Simulation summary

According to RPBE, the (010) surface of YTaSi2 (No. 26) (10.6 Å thin film) has a density of states within about 0.2 eV of the Fermi energy of 0.590 states/eV per atom. According to GGA-PBEsol, the (010) surface of ordered GeS0.5Te0.5 (No. 8) (4.0 Å thin film) has an EA of 4.01 eV. At the HSE06@PBE level, the (110) surface of Ba2YNbO6 (Fm-3m) (12.0 Å film) shows an EA of 2.47 eV. At the PET-OMat-S (machine-learned potential) level, the (110) surface of RuZnB4 (Pmm2) (9.8 Å film) shows a surface energy γ of 0.51 J m⁻². According to GGA-PBEsol, Ga3AsN2 (No. 36) has a calculated smallest direct gap of 1.284 eV. According to GGA-PBEsol, the (010) surface of Fe2Ni (No. 71) (6.8 Å thin film) has a mean nearest-neighbour (NN) spacing of 2.428 Å, a slab thickness d between the centres of the outermost atoms of 5.022 Å and a shortest interatomic distance of 2.417 Å. According to PET-OMat-S (machine-learned potential), the (11-20) surface of ordered In0.5Ga0.5As (No. 156) (8.3 Å thin film) has a surface energy γ of 0.39 J m⁻². According to optB86b-vdW, CaF2-type CoSi2 (remark: doubtful: it includes the strain energy of another functional's geometry) has an E_f of -0.46 eV/atom. In the lab, it shows a formation enthalpy of -24.6 kcal/mol, or -0.356 eV/atom (298 K). According to GGA-PBEsol, the (11-20) surface of ordered InP0.5Sb0.5 (No. 160) (8.8 Å thin film) has an EA of 3.95 eV. At the LDA level, the (001) surface of ordered NiGe0.5Si0.5 (No. 4) (4.6 Å thin film) shows a density of states within about 0.2 eV of the Fermi energy of 0.419 states/eV per atom. At the vdW-DF2 level, Cu substituting for Ni in Ni2B (I4/mcm) (1 in 16) shows a density of states within about 0.4 eV of the Fermi energy of 0.559 states/eV per atom. At the LDA level, the (10-10) surface of wurtzite BP (P63mc) (8.3 Å film) shows a VBM depth below vacuum of 5.35 eV.